Task: estimate the r2SCAN+rVV10 result for rhodium at the arsenic position in As2Se3 (C2/m, no. 12) (on the 4i site with 6 Se neighbours at a mean 2.68 Å) (remark: this charge state isn't settled).
Answer: nearest-neighbor Rh-Se distance (charge state -2) 2.48 angstrom and off-centre displacement of the Rh atom at charge -2 0.22 angstrom